First-principles data

- BiF6NaRb (P-31c, No. 163): r²SCAN shortest Bi–F bond length 2.14 Å, shortest Na–F bond length 2.31 Å, shortest Rb–F bond length 2.84 Å
- BiW4O12 (Fmmm): r²SCAN+U shortest W–O bond length 1.91 Å, shortest Bi–O bond length 2.47 Å
- AgBa5In2 (I4/mcm, No. 140): r²SCAN closest In–In contact distance 2.97 Å, shortest Ba–In bond length 3.63 Å, shortest Ba–Ag bond length 3.84 Å
- F2MoO (I4/m, No. 87): r²SCAN+U shortest Mo–O bond length 1.81 Å, shortest Mo–F bond length 2.03 Å
- Ba2MgAu (R3m): r²SCAN+rVV10 shortest Mg–Au bond length 2.75 Å, shortest Ba–Au bond length 3.55 Å, shortest Ba–Mg bond length 3.55 Å
- Ra3Yb2O5Te (P4/mmm): r²SCAN shortest Yb–O bond length 2.09 Å, shortest Ra–O bond length 2.81 Å, shortest Ra–Te bond length 3.71 Å
- O11SrV6 (P21/m, No. 11): r²SCAN+U shortest V–O bond length 1.75 Å, shortest Sr–O bond length 2.70 Å
- Br2IOV (P-1, No. 2): r²SCAN+rVV10 shortest V–O bond length 1.60 Å, shortest V–Br bond length 2.33 Å, shortest V–I bond length 2.79 Å